Computed values

| Compound | Symmetry | System | Method | Remark | Result |
|---|---|---|---|---|---|
| monoclinic Cu3AgBi2O6 | No. 14 | - | AM05 | doubtful: it includes the strain energy of another functional's geometry | E_f -0.67 eV atom⁻¹ |
| orthorhombic VNbO4 | No. 60 | - | PET-OMat-S (machine-learned potential) | - | shear modulus (VRH average) 90.62 GPa; Young's modulus E in the Hill approximation 237.4 GPa; ν (Hill average) 0.310; isotropic aggregate V_P 8.052 km/s; isotropic aggregate V_S 4.227 km/s; Debye temperature from elastic constants 626.4 K |
| trigonal BaTlAs (11-20) surface | No. 156 | 6.9 Å thick | HISS+SOC | - | calculated E_gap 0.98 eV |
| orthorhombic Mg2La3Pt2AuIn | No. 38 | neutral lanthanum self-interstitial, 36-atom host supercell | r2SCAN | - | electronic density of states near the Fermi level (within about 0.4 eV) 0.614 states/eV per atom |
| In2MnZr2S6 | C2/m | - | PBEsol | not the ground state; doubtful: the moment doesn't fit the electron count, so bands are partly filled on this k-mesh | maximum atom-resolved spin moment 4.107 μB |
| hexagonal CaLa2Ag6 (10-10) surface | No. 191 | 14.3 Å thick | r2SCAN+SOC | - | work function Φ 3.43 eV |
| orthorhombic Hf2ZrTiN2 (010) surface | No. 38 | 11.2 Å thick | PBEsol | - | surface energy per unit area 2.50 J m⁻² |
| orthorhombic Ge2Si2C (100) surface | No. 44 | 5.4 Å thick | r2SCAN+rVV10 | doubtful: it includes the strain energy of another functional's geometry | surface energy per unit area 1.42 J m⁻² |
| tetragonal Sc2TiN3 | No. 139 | - | r2SCAN | - | electronic density of states near the Fermi level (within about 0.4 eV) 0.232 states/eV per atom |
| monoclinic Sr3Ga2As4 | No. 15 | substitutional lanthanum on the strontium site (6-fold site), 1 of 12 replaced | r2SCAN | - | substitution energy 0.37 eV |
| NaLi2InF6 | R3 | neutral Li-on-Na antisite, 40-atom cell, from the pure elements | AM05 | doubtful: it includes the strain energy of another functional's geometry | defect formation enthalpy ΔH_f -0.23 eV |
| In3GaSb4 | P-4m2 | Ge substituting for Ga, 1 in 4 | HSE06 | - | calculated ε(lowest unoccupied) − ε(highest occupied) 0.000 eV |
| Y2Ge2Bi | P4/mbm | neutral Y-on-Bi antisite, 30-atom cell | LDA | - | electronic density of states near the Fermi level (within about 0.4 eV) 0.545 states/eV per atom |
| tetragonal GaMoO4F | No. 129 | - | SCAN+rVV10 | - | calculated lowest direct bandgap 3.464 eV |
| hexagonal NdPtIn | No. 189 | - | v2-sregTM | - | net spin moment 1.14 Bohr magnetons per atom |
| tetragonal YSc2Al (110) surface | No. 99 | 4.7 Å thick | BEEF-vdW | - | work function Φ 3.32 eV |
| monoclinic Mn2Ni4Zn3 (001) surface | No. 12 | 7.4 Å thick | PBEsol+DMFT | - | largest persistent d-electron local moment in the paramagnet 3.297 μB; highest instantaneous on-site magnetic moment of the d electrons 3.477 μB |
| Cr3N2 | R-3c | (0001) surface, 7.1 Å film | HSE06 | doubtful: it includes the strain energy of another functional's geometry | surface energy per unit area 2.05 J m⁻² |
| trigonal RbMgCrBr6 (11-20) surface | No. 149 | 6.6 Å thick | r2SCAN | - | maximum atom-resolved spin moment 2.877 μB |
| monoclinic Hf2PtGe2 | No. 12 | substitutional iron on the platinum site, dopant: Fe, 25% | PBEsol | - | electronic density of states near the Fermi level (within about 0.4 eV) 0.477 states/eV per atom |
| orthorhombic Ni5Ge2 | No. 66 | neutral antisite nickel on the germanium sublattice, 28-atom host supercell | MS2 | - | electronic density of states near the Fermi level (within about 0.4 eV) 0.899 states/eV per atom |
| tetragonal BaMg2LaCo | No. 123 | neutral vacant lanthanum site, 30-atom host supercell | WC | - | electronic density of states near the Fermi level (within about 0.4 eV) 0.813 states/eV per atom |
| orthorhombic Pt6Ni5P (001) surface | No. 71 | 11.5 Å thick | PBEsol | - | work function Φ 5.35 eV |
| rhombohedral Ir3Zn2 | No. 166 | - | PBEsol | - | electronic density of states near the Fermi level (within about 0.2 eV) 0.635 states/eV per atom; shear modulus (VRH average) 109.0 GPa; Young's modulus E in the Hill approximation 287.2 GPa; second-order elastic constant C11 465.4 GPa; second-order elastic constant C12 167.6 GPa; second-order elastic constant C13 159.6 GPa |